First-principles data

Crystal; Functional; Remark; Result
MgN₀.₁₈O₀.₇₃ on top of 4H-SiC; r2SCAN; a learned potential made the glass; "gate dielectric density 2.819 g/cm3; ε∞ of the gate dielectric 3.378"
LaZn₅/AlGaN₂(000-1); r2SCAN with HSE06 band edges; this method failed its lab check; "Ec − EF at the interface 1.79 eV; EF − Ev at the interface 2.40 eV"
Ir(111) on Sr-ended SrZrO3(101) (orthorhombic perovskite structure); r2SCAN+rVV10; this method failed a lab check: a work of adhesion's change between two substrates; "reversible work per unit area to separate the interface into two free surfaces 1.04 J/m2; adhesion energy Wad (capped at twice the metal's surface energy) 1.04 J/m2; wetting angle 130 degrees"
cubic sodium fluoride (100)/cubic strontium zirconate (100); r2SCAN+rVV10; -; "work per unit area to separate the interface into two free surfaces 0.75 J/m2; d_min (film–substrate) 2.25 Å; interface dipole -0.75 eV"
P4/mmm PdHg(110) on R-3m NaInSe2(10-14); r2SCAN+rVV10 with HSE06 band edges; this method failed a lab check: a barrier's change between two metals on one substrate; "Ec − EF at the interface 0.22 eV; EF − Ev at the interface 1.56 eV"
orthorhombic silicon disulfide (100)/rhombohedral molybdenum disulfide (0001) interface; r2SCAN+rVV10 with HSE06 band edges; -; "Ev(SiS₂) - Ev(MoS₂) -1.26 eV; Ec(SiS₂) - Ec(MoS₂) 1.20 eV"
B35 CoSn(10-10)/2H delafossite silver aluminate (11-20); r2SCAN+rVV10; -; "d_min (film–substrate) 1.96 Å; interface dipole 0.52 eV"
bixbyite gadolinium oxide (110)/B1 magnesium oxide (100) interface; r2SCAN+rVV10 with HSE06 band edges; 4f levels left out; "Ev(Gd₂O₃) - Ev(MgO) 0.10 eV; Ec(Gd₂O₃) - Ec(MgO) -1.20 eV"